First-principles data

DFT-PBEsol gives a neutral Y-on-In antisite in Y3Sc2InN6 [P4mm] (48-atom cell, from the pure elements) an E_form of -4.1 eV.
DFT (r2SCAN) predicts that a neutral Lu vacancy in Ra₂LuMoO₆ (radium lutetium molybdenum oxide) [Fm3̄m, #225] (40-atom supercell) has an electronic density of states near the Fermi level (within about 0.4 eV) of 0.158 states/eV per atom.
DFT-PBEsol gives WMoTa₂Si₂C₆ [Cm, #8] a bulk modulus B of 221 GPa.
hybrid DFT (HSE06) predicts that a film with its surfaces parallel to the (001) planes of ScAlN₂ (scandium aluminum nitride) (t_film ≈ 8 Å, surface ∥ parent {100}_cubic, outermost Sc → In) has a computed Eg of 1.6 eV.
optB88-vdW gives neutral B in an interstitial position in Rh₆CaGe₃Sb [P6̄m2, #187] (33-atom cell, chemical potentials of the pure elements) (remark: doubtful: it includes the strain energy of another functional's geometry) an E_form of 1.4 eV.
PET-OMat-S (machine-learned potential) gives Mg substituting for Sb in rubidium pentafluoroantimonate(III) [Cmcm, #63] (1 of 4 replaced) a substitution energy of -1.7 eV.
WC predicts that Nb2O5 [C2/m] (remark: doubtful: it includes the strain energy of another functional's geometry) has an E_form of -2.6 eV per atom. As measured, Nb2O5 (phase not stated) has a formation enthalpy of -2.8805 eV/atom.
hybrid DFT (HSE06) predicts that a neutral Sn vacancy (next to 3 Ge and 1 Sn) in SnSiGe₂ [Pm, #6] (32-atom cell, chemical potentials of the pure elements) (remark: doubtful: it includes the strain energy of another functional's geometry) has an E_form of 2.7 eV.
r2SCAN+D3(BJ)-ATM predicts that the (100) ScLa₂Te₂S₂ surface [I4/mmm, #139] (9.5-Å-thick slab) has a WF of 3.1 eV.
hybrid DFT (HSE06) gives a neutral As vacancy (site 1 of 3) in Ga₆AlAs₇ (gallium aluminum arsenide) [R3, #146] (42-atom supercell) a computed HOMO-LUMO energy gap ΔEHL of 0.000 eV.
PET-OMAD-S (machine-learned potential) predicts that intermetallic Ta₂MoZnGa [Pmc2₁, #26] has an atomic volume of 15 Å3/atom.
DFT (LDA) gives Ce substituting for Ca in cubic CaSiO3 perovskite [Pm-3m] (1 in 8) (remark: doubtful: the moment doesn't fit the electron count, so bands are partly filled on this k-mesh) a net spin magnetic moment per cell of 1.475 μB and a maximum site-projected spin moment of 1.151 μB.
DFT (LDA) gives Ta substituting for Zr in barium zirconium oxide [I4/mcm, #140] (1 of 8 replaced) (remark: doubtful) a net spin magnetic moment per cell of 0.000 μB and a maximum site-projected spin moment of 0.000 μB.
r2SCAN+rVV10 predicts that B substituting for C in tin oxalate [C2/c, #15] (1 of 12 replaced) (remark: doubtful) has a substitution energy of -0.8 eV.
PET-OMat-S (machine-learned potential) predicts that intermetallic Mg₂LaZn₂ [I4/mmm, #139] has an atomic volume of 23 Å3/atom.
MACE-MPA-0 (machine-learned potential) gives CaPdGa2Ge [I4mm] an E_form of -0.6 eV per atom.
TPSS gives BaAlGa₃O₇ (barium aluminum gallium oxide) [P6₃, #173] (remark: doubtful: it includes the strain energy of another functional's geometry) an E_form of -2.4 eV per atom.
hybrid DFT (HSE06) gives ZnCd₄STe₄ [Cm, #8] a computed largest energy gap near the Fermi level of 1.470 eV and a computed HOMO-LUMO energy gap ΔEHL of 1.470 eV.
DFT (LDA) predicts that a neutral Ti vacancy in CaLaTi₂O₆ (calcium lanthanum titanium oxide) [R32, #155] (40-atom cell, chemical potentials of the pure elements) (remark: doubtful: it includes the strain energy of another functional's geometry) has an E_form of 4.7 eV.
DFT-PBEsol predicts that tetragonal lithium yttrium tetrafluoride has an E_form of -3.8 eV per atom.
DFT (LDA) predicts that AlCs₂H₃F₂ [Amm2, #38] (remark: doubtful: it includes the strain energy of another functional's geometry) has an E_form of -1.6 eV per atom.
DFT-PBEsol gives the (101̄0) intermetallic AgCuNiSn surface [R3̄m, #166] (5.0-Å-thick slab) a surface energy γ of 1.0 J m⁻².
HISS predicts that the (100) surface of Cd2SnSiP4 [I-4] (8.6 Å film) has a computed Eg of 1.7 eV.
DFT-PBEsol predicts that the (001) intermetallic ScHfAg surface [Pnma, #62] (12.1-Å-thick slab) has an electronic density of states near the Fermi level (within about 0.2 eV) of 1.679 states/eV per atom.
r2SCAN+D3(BJ) predicts that the (100) face of ScAgSe₂ (scandium silver selenide) [P2₁2₁2₁, #19] (9.9-Å-thick slab) has an E_vac − E_CBM of 4.3 eV.
DFT (r2SCAN) gives the (112̄0) TaHfSi₂C₄ surface [P3m1, #156] (6.5-Å-thick slab) an E_vac − E_CBM of 3.2 eV.
DFT-PBEsol gives the (110) face of La₃AuS₆ (lanthanum gold sulfide) [P1̄, #2] (10.7-Å-thick slab) (remark: doubtful: the cells may differ in a second way, such as a distortion that only some of them made, so their differences needn't come from the stated change) an IP of 5.4 eV.
DFT (r2SCAN) predicts that the (100) intermetallic TaCo₄Al₃ surface [I4/mmm, #139] (6.1-Å-thick slab) has a net magnetization of 0.3 μ_B/atom.
TASK predicts that Sc₃GeS₂ [Immm, #71] has an electronic density of states near the Fermi level (within about 0.2 eV) of 0.274 states/eV per atom.
DFT-PBEsol predicts that the (100) surface of GaAlAsSb [Pmm2] (10.5 Å film) has an IP of 4.7 eV.
MS0 gives the (100) surface of LaRh2B2N [I4/mmm] (7.7 Å film) a WF of 3.7 eV.
DFT-PBEsol predicts that the (110) Sr₄SSe₃ surface [P2/c, #13] (11.0-Å-thick slab) has a surface energy γ of 0.6 J m⁻².